## In5AlSb6 [P3m1]
HSE06 results
calculated smallest direct gap: 0.513 eV